{"compound": "CuMoO4", "space_group": "Cmcm", "method": "DFT-HSE06", "lattice constant a [Å]": 5.632, "lattice parameter b [Å]": 9.409, "c-axis length [Å]": 5.940, "crystallographic density D_x [g/cm3]": 4.716, "mean NN distance [Å]": 1.795, "d_min(O–first shell) [Å]": 1.696}
{"compound": "RbHg4Bi3", "space_group": "P4/mmm", "method": "MN12-L", "remark": "doubtful", "electronic DOS in a window of about ±0.2 eV centered on the Fermi energy [states/eV per atom]": 0.480}
{"compound": "Na2Ni2TeO6", "space_group": "C2/m, #12", "method": "DFT-r2SCAN", "total magnetic moment per atom [μB per atom]": 0.00}
{"compound": "Mg4Ir8Al3Si", "space_group": "Pm-3m", "method": "SevenNet-l3i5 (machine-learned potential)", "VRH shear modulus G [GPa]": 62.71, "isotropic Young's modulus in the Voigt–Reuss–Hill (VRH) scheme [GPa]": 168.9, "second-order elastic constant C11 [GPa]": 234.6, "second-order elastic constant C12 [GPa]": 157.6, "second-order elastic constant C44 [GPa]": 86.94, "VRH Poisson's ratio": 0.346}
{"compound": "Sn3ZrS3Se5", "space_group": "Cm, #8", "method": "rev-vdW-DF2", "mean atomic volume [Å3/atom]": 25.0}
{"compound": "TaPt2S3Se3", "space_group": "Cm, #8", "system": "+3.6% (100) biaxial strain", "method": "SG4", "electronic DOS in a window of about ±0.2 eV centered on the Fermi energy [states/eV per atom]": 0.517}
{"compound": "W2TiO6", "space_group": "P-6m2", "method": "LAK", "remark": "doubtful: it includes the strain energy of another functional's geometry", "formation energy per atom [eV atom⁻¹]": -2.27}
{"compound": "CoRhNi10", "space_group": "I4/mmm, #139", "system": "+2.25% shear, axes [001] and [110]", "method": "DFT-r2SCAN", "mean NN distance [Å]": 2.448, "d_min(Co–first shell) [Å]": 2.484, "distance from cobalt to the furthest atom in its first coordination sphere [Å]": 2.566}
{"compound": "Zr2TiMoN4", "space_group": "P2/m, #10", "system": "+1.5% (100) biaxial strain", "method": "DFT-r2SCAN", "electronic DOS in a window of about ±0.2 eV centered on the Fermi energy [states/eV per atom]": 0.312, "elastic strain energy [meV per atom]": 6.855, "mean in-plane normal stress in the tension-positive convention [GPa]": 6.956}
{"compound": "Ni3Sb2", "space_group": "Ibam, #72", "method": "MACE-MPA-0 (machine-learned potential)", "formation energy per atom [eV atom⁻¹]": -0.16}
{"compound": "CsKMoBr6", "space_group": "F-43m", "method": "LDA+U", "computed bandgap [eV]": 0.00}
{"compound": "Ga2AlB2P5", "space_group": "R3m, #160", "method": "PET-OMAD-S (machine-learned potential)", "incompressibility [GPa]": 101}
{"compound": "BAl6P2As5", "space_group": "Imm2", "system": "+0.5% biaxial strain in the (001) plane", "method": "DFT-PBEsol", "mean atomic volume [Å3/atom]": 20.9}
{"compound": "FeCo2PtNi4", "space_group": "Pmmm, #47", "method": "DFT-HSE06", "computed bandgap [eV]": 0.00}
{"compound": "cubic perovskite potassium nickel trifluoride", "system": "+1.5% (001) biaxial strain", "method": "DFT-r2SCAN", "remark": "doubtful", "orientationally averaged effective hole mass (harmonic average) [m_0]": 8.454}
{"compound": "Mg4SnSiO8", "space_group": "P3m1", "system": "+2% uniaxial strain along [1-100], other dimensions held", "method": "HSE03", "computed bandgap [eV]": 4.43}